{"compound": "intermetallic BaMnAlIn2", "space_group": "P4/mmm", "method": "r2SCAN", "remark": "doubtful: the cell and its end members may not have kept one structure", "energy of mixing ΔE_mix (reference states: BaMnAl3 and BaMnIn3, both in space group Pm-3m) [meV per atom]": 99.69}
{"compound": "IGZO", "space_group": "R3m", "system": "substitutional W impurity at the Ga site (W_Ga), substituted fraction x = 1/4", "method": "r2SCAN", "lattice parameter a [Å]": 3.358, "c [Å]": 25.97, "mean dopant-site bond length (CN = 5) [Å]": 1.983, "relative change in mean atomic volume [%]": 3.687}